DFT results

a free-standing (-111) film of 10 cation layers cut from monoclinic (P21/c) Hf0.5Zr0.5O2, Hf and Zr in alternate planes, bare | r2SCAN+rVV10 (remark: not checked against measurements; the k-mesh can miss a band edge) | electron affinity (from the bulk band edge, face with the higher vacuum level) 2.98 eV | electron affinity (from the bulk band edge, face with the lower vacuum level) 2.93 eV
freestanding (-111)-oriented monoclinic HfO2 (P21/c) thin film with a thickness of 5 cation layers, with 4 adsorbed H2O per face in a 44 Å² surface unit cell | one-shot HSE06 on r2SCAN+rVV10 orbitals and geometries (remark: not checked against measurements; some molecules are loosely bound and turn easily; sensitive to the arrangement of H; the k-mesh can miss a band edge) | electron affinity (from the bulk band edge, face with the higher vacuum level) 0.46 eV | electron affinity (from the bulk band edge, face with the lower vacuum level) 0.40 eV
a free-standing (001) film of 6 cation layers cut from polar orthorhombic (Pca21) ZrO2, polar axis c, with 1 × (Cl⁻ added on the positive face and H⁺ added on the negative face) per 27 Å² cell | HSE06 on r2SCAN+rVV10 geometries (remark: not checked against measurements; sensitive to the arrangement of H; the k-mesh can miss a band edge) | electron affinity (from the bulk band edge, polarization's positive face) 2.38 eV | electron affinity (from the bulk band edge, polarization's negative face) 2.05 eV